Computed values

Mo(110)/wz-Al0.67Sc0.33N(0001)/Mo(110) heterostructure under short-circuit conditions, 8 cation planes thick, ordered alloy with zigzag chains of the rarer cation, bcc Mo strained to fit the film, abrupt single-domain model, with 1 N removed and 1 O added for each outermost cation at its top interface, polarized away from the top interface by TASK on r2SCAN+rVV10 geometries (remark: not checked against measurements) -> through-thickness electric field in the film (positive along P, negative against it) 3.1 MV/cm
the aqueous oxidation of the Si-Si bond of SiH2F-SiH3 (a cluster model of silicon) by H2O2 with HF, 3 further explicit waters, etchant at 1 mol/L, its parts already together, one-step oxidation by ωB97M-V/SMD//B3LYP-D4 (remark: this method missed its lab check; the change with temperature is unreliable) -> ΔG‡(80 °C, largest rise from reactants or any earlier minimum) 85.9 kJ mol⁻¹, log10 k (Eyring, per bond, k in s⁻¹, 80 °C, 1 M preassociated etchant) 0.2
a (001) superlattice of perovskite BaTiO3 and BaZrO3, 2 and 2 cation planes in turn, stress-free by HSE06 on r2SCAN+rVV10 geometries (remark: not checked against measurements) -> formation energy relative to 0.5 perovskite BaTiO3 + 0.5 perovskite BaZrO3 18.9 meV per formula unit
the gas-phase dissociation MnCp(CO)(OH2) → MnCp(CO) + H2O by B2GP-PLYP-D3(BJ)//ωB97X-D3(BJ) (remark: not checked against measurements; a ground state's spin is unsure; spin-contaminated) -> bond dissociation energy (BDE) at 0 K 0.32 eV
perovskite cell of 8 CaTiO3 units with co-substitution of 4 Ca by Na and 4 Ti by Ta, one special quasirandom structure, stress-free, space group P1, pseudo-cubic axes ordered a ≤ b ≤ c by PBEsol on r2SCAN+rVV10 geometries (remark: not checked against measurements) -> mean Z*aa(Ca) 2.39 e, bb component of the Born effective charge tensor averaged over Ca sites 2.44 e, mean Z*cc(Ca) 2.39 e, mean Z*aa(Na) 1.10 e, bb component of the Born effective charge tensor averaged over Na sites 1.08 e, mean Z*cc(Na) 1.12 e
reaction CuH* → Cu* + H* on Al/Cu-terminated θ-CuAl2(101) by RPBE//rev-vdW-DF2 -> barrier height from the adsorbed reactant to the transition state 0.08 eV
α-alumina (#167), nitrogen-vacancy pair (N(O)–V(O)), net magnetization 0 μB (q = +3), 1 μB (q = +2), metastable geometry for q = +2 by DD-r2SCAN (remark: it has rearranged away from the named sites) -> (3+/2+) CTL above the VBM 2.17 eV, (3+/2+) CTL below the CBM 7.98 eV
AlN(10-10), with one OH on each top Al and one H on each top N, reaction O-H* + WF6 → O-WF5* + HF (first ligand exchange), 0.93 nm² cell by RPBE//r2SCAN+rVV10 (remark: r2SCAN+rVV10 missed its lab check on barriers) -> TS energy vs. separated reactants 0.32 eV, Ea,rev (from adsorbed products) 0.34 eV
monoclinic ZrO2 (P21/c), C on O's site next to Cl on O's site, in its lowest form at each charge by DD-r2SCAN (remark: not checked against measurements) -> Ω_rel for q = -2 with EF at the valence-band maximum 12.5 Å³, ΔV_rel (q = -2, EF = EC) 11.9 Å³
amorphous mixed oxide of indium, gallium and zinc in the atomic proportions 3:1:2, H on metal at interstitial H (charge -1) by r2SCAN meta-GGA (remark: such values missed their lab check, which had only other elements; a learned potential made the glass; some sites aren't minima in HSE06; some sites include a lasting rearrangement of the glass; most sites probably have a lower form) -> site-averaged ²H NMR quadrupolar coupling magnitude C_Q (28 sites) 0.056 MHz, magnitude of the ²H NQCC C_Q, lowest of 28 sites 0.026 MHz, ²H C_Q magnitude (max. of 28 sites) 0.078 MHz, 1σ spread in the magnitude of C_Q(²H) across 28 sites 0.014 MHz, mean ²H abs(C_Q), 3 sites bonded to 2 In 0.054 MHz
α-gallium nitride, manganese-fluorine pair (Mn(Ga)–F(i)), charge +2, spin 1/2, about Cs symmetry, nucleus: Mn with 4 N at 1.56 to 1.90 Å, part of the defect and with the most spin by PBEsol on HSE06 geometries (remark: not checked against measurements; may be spin-contaminated) -> nuclear quadrupole coupling constant of ⁵⁵Mn -35.5 MHz
SiO2(101) (α-cristobalite, 4.9 Cl nm⁻²), reacted GaMe3 (split into C2H6ClGa (with Cl from the slab, with no bond to the surface) and CH3 (on Si)), surface concentration Γ = 0.61 nm⁻² by r2SCAN on r2SCAN+rVV10 geometries (remark: other products may be lower) -> adsorbate-induced VL shift vs. the surface before adsorption -0.33 eV